Formula & System & Method & Remark & Result \\
\hline
surface reaction PtCl(CO)$_2$(a) → PtCl(CO)(a) + CO(a) over Si-terminated PtSi(011) (axes b < a < c) & - & harmonic transition-state theory on RPBE//rev-vdW-DF2 & the barrier may be too low, as DFT didn't follow the whole path & log10 of the site-normalized backward rate constant in s⁻¹ at unit coverages, 300 °C 2.3 \\
reaction Mo(PhEt)* → Mo* + PhEt* on Mo(110) precovered with 8.0 O per nm² & 1.12 nm² cell, PhEt: ethylbenzene & harmonic transition-state theory on r2SCAN+rVV10//rev-vdW-DF2 & the same calculation in rev-vdW-DF2 missed its lab check on clean surfaces' barriers; the layer rearranges into a higher form than its reference, and a lower one may exist; only an estimate, as no saddle converged & log10 of the site-normalized backward rate constant in s⁻¹ at unit coverages, 300 °C -2.4 \\
Co(CO)$_2$(NO)* dissociation into Co(CO)(NO)* and CO* on Co(0001) & - & harmonic transition-state theory on RPBE//rev-vdW-DF2 & a ligand is bound by another atom than usual & log10 of the site-normalized backward rate constant in s⁻¹ at unit coverages, 300 °C 7.2 \\
the reaction IrCp(CO)2* + H* → Ir(CO)2* + CpH* on Ir(211) & - & harmonic transition-state theory on optB88-vdW//rev-vdW-DF2 & the same calculation in rev-vdW-DF2 missed its lab check on barriers; the saddle is only one stage's, and another may be higher; DFT didn't follow the whole path & log10 of the site-normalized backward rate constant in s⁻¹ at unit coverages, 300 °C 0.4 \\
formation of Cl* and H* from HCl* on Si-terminated tetragonal MoSi$_2$(112) precovered with 9.7 × 10¹⁴ F atoms/cm² & surface cell area 1.24 nm² & harmonic transition-state theory on r2SCAN+rVV10//rev-vdW-DF2 & the same calculation in rev-vdW-DF2 missed its lab check on clean surfaces' barriers; the surface itself rearranges; the layer rearranges into a higher form than its reference, and a lower one may exist; may include a further rebuilding of the surface & log10 of the site-normalized backward rate constant in s⁻¹ at unit coverages, 300 °C 3.5 \\
reaction Ti(CH3CH(CH3)O)4(NH3)* → Ti(CH3CH(CH3)O)3(NH3)* + CH3CH(CH3)O* on N/Ti-terminated TiN(100) & - & harmonic transition-state theory on optB88-vdW//rev-vdW-DF2 & the same calculation in rev-vdW-DF2 missed its lab check on barriers; a lower minimum than the products' lies just after the saddle & log10 of the site-normalized backward rate constant in s⁻¹ at unit coverages, 300 °C 8.8 \\
reaction CCHC* → CHC* + C* on Ru(0001) precovered with 3.9 CN per nm² & surface cell area 1.02 nm² & harmonic transition-state theory on optB88-vdW//rev-vdW-DF2 & the same calculation in rev-vdW-DF2 missed its lab check on clean surfaces' barriers & log10 of the site-normalized backward rate constant in s⁻¹ at unit coverages, 300 °C 5.8 \\
Co/Si-terminated CoSi(100): SiI$_3$OC(CH$_3$)(CHC(CH$_3$)(O))* -> SiI$_2$OC(CH$_3$)(CHC(CH$_3$)(O))* + I* & - & harmonic transition-state theory on r2SCAN+rVV10//rev-vdW-DF2 & the same calculation in rev-vdW-DF2 missed its lab check on barriers; an adsorbate has partly split; the slab's lower magnetic state isn't used & log10 of the site-normalized backward rate constant in s⁻¹ at unit coverages, 300 °C -5.6 \\
transfer of N(CH$_3$)$_2$ from adsorbed Al(N(CH$_3$)$_2$)Br to the Al-terminated Al$_3$Ta(110) surface leaving adsorbed AlBr & - & harmonic transition-state theory on RPBE//rev-vdW-DF2 & the surface itself rearranges & log10 of the site-normalized backward rate constant in s⁻¹ at unit coverages, 300 °C 9.3 \\
the reaction Al(CH3)Cl* → AlCl* + CH3* on W(110) & - & harmonic transition-state theory on optB88-vdW//rev-vdW-DF2 & the same calculation in rev-vdW-DF2 missed its lab check on barriers; the barrier may be far too high, as the path may not begin at the reactant's lowest pose & log10 of the site-normalized backward rate constant in s⁻¹ at unit coverages, 300 °C 6.2 \\
elementary step SiH$_2$OCH(CH$_3$)$_2$* → SiHOCH(CH$_3$)$_2$* + H* over the silicon-terminated (021) facet of C49-phase TiSi$_2$ (axis convention a < c < b) & - & harmonic transition-state theory on RPBE//rev-vdW-DF2 & the surface itself rearranges & log10 of the site-normalized backward rate constant in s⁻¹ at unit coverages, 300 °C 11.5 \\
reaction of adsorbed HCl with adsorbed O to give adsorbed OH and adsorbed Cl on the Si-terminated (112) surface of tetragonal WSi$_2$ & - & harmonic transition-state theory on rev-vdW-DF2 & this method missed its lab check on barriers; the surface itself rearranges & log10 of the site-normalized backward rate constant in s⁻¹ at unit coverages, 300 °C -1.3 \\
reaction Al(CH3CH(CH2)CH3)2* + TiCpCl3* → Al(CH3CH(CH2)CH3)2Cl* + TiCpCl2* on Al-terminated Al3Ti(110) & - & harmonic transition-state theory on RPBE//rev-vdW-DF2 & the program warned about an electronic state & log10 of the site-normalized backward rate constant in s⁻¹ at unit coverages, 300 °C 5.9 \\
the reaction Rh(MeCp)(chd)* + O* → Rh(MeCp)* + cyclo[CH(O)CHCH2CH2CHCH]* on Rh(211) & chd: 1,3-cyclohexadiene & harmonic transition-state theory on r2SCAN+rVV10//rev-vdW-DF2 & the same calculation in rev-vdW-DF2 missed its lab check on barriers; the energy of spin polarization is rev-vdW-DF2's; the barrier may be too low, as DFT didn't follow the whole path; DFT didn't follow the whole path; the slab's lower magnetic state isn't used & log10 of the site-normalized backward rate constant in s⁻¹ at unit coverages, 300 °C -7.4 \\
the reaction TiI4* → TiI3* + I* on Al-terminated γ-TiAl(110) & - & harmonic transition-state theory on r2SCAN+rVV10//rev-vdW-DF2 & the same calculation in rev-vdW-DF2 missed its lab check on barriers; the energy of spin polarization is rev-vdW-DF2's; DFT didn't follow the whole path; the slab's lower magnetic state isn't used & log10 of the site-normalized backward rate constant in s⁻¹ at unit coverages, 300 °C -2.9; reactive sticking coefficient at 300 °C (log10) 0.0 \\
the reaction HCl* → Cl* + H* on Al-terminated θ-CuAl2(001) precovered with 9.6 Cl per nm² & 1.46 nm² cell & harmonic transition-state theory on r2SCAN+rVV10//rev-vdW-DF2 & the same calculation in rev-vdW-DF2 missed its lab check on clean surfaces' barriers; the surface itself rearranges; an adsorbed state may be short-lived; the layer has a lower arrangement that the search missed; may include a further rebuilding of the surface & log10 of the site-normalized backward rate constant in s⁻¹ at unit coverages, 300 °C -0.4 \\
reaction HCl* + O* → OH* + Cl* on Mo/N-terminated β-Mo2N(001) & - & harmonic transition-state theory on optB88-vdW//rev-vdW-DF2 & the same calculation in rev-vdW-DF2 missed its lab check on barriers; no saddle, as the path falls straight to the products & log10 of the site-normalized backward rate constant in s⁻¹ at unit coverages, 300 °C 1.0 \\
surface step NH$_3$* + Cl* ⟶ NH$_2$* + HCl* on NiSi$_2$(111) terminated by Si & - & harmonic transition-state theory on RPBE//rev-vdW-DF2 & - & log10 of the site-normalized backward rate constant in s⁻¹ at unit coverages, 300 °C 13.0 \\
the reaction IrF6* + AlCl3* → IrF5* + AlCl3F* on Al/Ir-terminated IrAl(110) & - & harmonic transition-state theory on RPBE//rev-vdW-DF2 & only an estimate, as no saddle converged & log10 of the site-normalized backward rate constant in s⁻¹ at unit coverages, 300 °C -16.3 \\
the reaction Ni(CH3N(CH2)CH2CH2N(CH3)CH3)* → Ni* + CH3N(CH2)CH2CH2N(CH3)CH3* on Ni/Si-terminated NiSi(111) & - & harmonic transition-state theory on r2SCAN+rVV10//rev-vdW-DF2 & the same calculation in rev-vdW-DF2 missed its lab check on barriers; the surface itself rearranges; a lower minimum than the products' lies just after the saddle & log10 of the site-normalized backward rate constant in s⁻¹ at unit coverages, 300 °C 10.0 \\
dissociation step *SiH$_3$SiHSiH$_3$ → *SiH$_3$SiH + *SiH$_3$ on the (110) facet of CoSi$_2$ terminated by both Co and Si & - & harmonic transition-state theory on RPBE//rev-vdW-DF2 & the barrier may be far too high, as the path may not begin at the reactant's lowest pose; no saddle, as the path falls straight to the products & log10 of the site-normalized backward rate constant in s⁻¹ at unit coverages, 300 °C 4.5 \\
elementary step C2* → 2C* on silicon-terminated TaSi$_2$(10-12) & - & harmonic transition-state theory on optB88-vdW//rev-vdW-DF2 & the same calculation in rev-vdW-DF2 missed its lab check on barriers; the surface itself rearranges; the saddle has no imaginary mode on a rigid slab & log10 of the site-normalized backward rate constant in s⁻¹ at unit coverages, 300 °C 5.7 \\
AlH(CH$_3$)$_2$* + RhF$_6$* → AlH(CH$_3$)$_2$F* + RhF$_5$* on RhAl(110) (Al/Rh termination) & - & harmonic transition-state theory on rev-vdW-DF2 & this method missed its lab check on barriers; a pose with a barely broken bond is lower; only an estimate, as no saddle converged & log10 of the site-normalized backward rate constant in s⁻¹ at unit coverages, 300 °C -22.9 \\